According to MPB, on r2SCAN with the gap of HSE06, Ti3Sn2O10 in Cmm2, #35 has a lower wavelength bound of a waveguide's anomalous-dispersion regime of 640 nm. According to MPB, on r2SCAN with the gap of HSE06, La2Si3O9 in P6_3/m, #176 has a lower wavelength bound of a waveguide's anomalous-dispersion regime of 615 nm. At the MPB, on r2SCAN with the gap of HSE06 level, scheelite strontium tungstate shows a lower wavelength bound of a waveguide's anomalous-dispersion regime of 604 nm. According to MPB, on r2SCAN with the gap of HSE06, PbTi2SnO6 in Amm2, #38 has a lower wavelength bound of a waveguide's anomalous-dispersion regime of 663 nm. At the MPB, on r2SCAN+rVV10 with the gap of HSE06 level, Zn4SeS3 in R3m, #160 shows a lower wavelength bound of a waveguide's anomalous-dispersion regime of 678 nm. According to MPB, on r2SCAN with the gap of G0W0 from r2SCAN, α-Al4SiC4 (gap: G0W0) (remark: the shortest wavelength that was tried) has a lower wavelength bound of a waveguide's anomalous-dispersion regime of 624 nm. According to MPB, on r2SCAN with the gap of HSE06, YScO3 (yttrium scandate) in P6_3cm, #185 has a lower wavelength bound of a waveguide's anomalous-dispersion regime of 589 nm. At the MPB, on r2SCAN with the gap of HSE06 level, BaSi4O9 in P321, #150 shows a lower wavelength bound of a waveguide's anomalous-dispersion regime of 554 nm.